DFT results

compound & space group & functional & remark & E$_{f}$ [eV per atom] & measured \\
\hline
CaAu2SiS4 & I222 & PET-MAD-S 1.6 (machine-learned potential) & - & -0.91 & - \\
Ga5Al3Sb6As2 & Cm & rSCAN & doubtful: it includes the strain energy of another functional's geometry & -0.32 & - \\
Pt2Co3Rh & Pmm2 & DFT-LDA & doubtful: it includes the strain energy of another functional's geometry & 0.07 & - \\
rhombohedral Sr$_{4}$N$_{2}$BrI & R-3m & TPSS & doubtful: it includes the strain energy of another functional's geometry & -1.29 & - \\
orthorhombic CoSc & Cmcm & r2SCAN meta-GGA & - & -0.12 & - \\
Fe4Co6MnPd5 & P-1 & HSE06 hybrid DFT & doubtful: it includes the strain energy of another functional's geometry & -0.18 & - \\
Au2CdSiSe4 & I-42m & WC & - & -0.19 & - \\
tetragonal PbSnSeTe & I-4m2 & MACE-MPA-0 (machine-learned potential) & - & -0.41 & - \\
orthorhombic FeCo$_{7}$ & Imm2 & MACE-MPA-0 (machine-learned potential) & - & 0.01 & - \\
orthorhombic Co$_{2}$IrGeSi$_{2}$ & Amm2 & DFT (PBEsol) & - & -0.32 & - \\
orthorhombic Al$_{5}$Pt$_{2}$Ni$_{2}$Si$_{3}$ & Fmm2 & r2SCAN meta-GGA & - & -0.68 & - \\
tetragonal AlNi$_{4}$Y$_{2}$Si$_{3}$ & P-4m2 & DFT-LDA & doubtful: it includes the strain energy of another functional's geometry & -0.89 & - \\
trigonal WNb$_{5}$C$_{3}$N$_{3}$ & P3m1 & PET-OMat-S (machine-learned potential) & - & -0.64 & - \\
tetragonal YGe$_{2}$ & I4/mmm & MS2 & - & -0.47 & - \\
tetragonal In$_{8}$Ag & I4/mmm & DFT (PBEsol) & - & 0.02 & - \\
NaLiHgTe2 & I-4m2 & MS0 & - & -0.68 & - \\
trigonal Zn$_{8}$S$_{5}$Se$_{2}$Te & P3m1 & rMS-RPBEl & doubtful: it includes the strain energy of another functional's geometry & -0.61 & - \\
monoclinic FeTi$_{5}$ & C2/m & SevenNet-l3i5 (machine-learned potential) & - & -0.14 & - \\
tetragonal CaCu$_{2}$GeTe$_{4}$ & I-42m & r2SCAN-L & doubtful: it includes the strain energy of another functional's geometry & -0.44 & - \\
tetragonal GaPd$_{6}$Mg & P4/mmm & HSE06 hybrid DFT & - & -0.59 & - \\
Sc2Ir2Al & Immm & DFT (PBEsol) & - & -0.92 & - \\
tetragonal CuAgBa$_{2}$Te$_{2}$F$_{2}$ & P-4m2 & r2SCAN meta-GGA & - & -2.16 & - \\
orthorhombic In$_{5}$P$_{2}$Sb$_{3}$ & Imm2 & rMS-RPBEl & - & -0.12 & - \\
monoclinic HfGe$_{2}$Si$_{3}$N$_{8}$ & Cc & r2SCAN meta-GGA & - & -0.92 & - \\
orthorhombic Al$_{7}$Cu$_{2}$Ni$_{5}$ & Cmmm & PET-OMat-S (machine-learned potential) & - & -0.54 & - \\
Ru4AuGa5 & P4/mmm & SG4 & - & -0.30 & - \\
cubic NbS$_{2}$ (niobium disulfide) & Pa-3 & DFT-LDA & doubtful: it includes the strain energy of another functional's geometry & -0.94 & NbS2 (phase not stated): formation enthalpy -356 kJ/mol (298.15 K) \\
Al2Co5Ni & I4/mmm & DFT (PBEsol) & - & -0.22 & - \\
monoclinic Hg$_{4}$Cd$_{3}$SSe$_{6}$ & Cm & DFT (PBEsol) & - & -0.35 & - \\
tetragonal Al$_{2}$Mo$_{2}$Ti & P4/mbm & PET-OMat-S (machine-learned potential) & - & -0.21 & - \\
orthorhombic Hg$_{3}$Pt$_{3}$La$_{2}$ & Amm2 & r2SCAN meta-GGA & - & -0.72 & - \\
orthorhombic Cu$_{2}$K$_{2}$STe & Amm2 & HSE06 hybrid DFT & - & -0.77 & - \\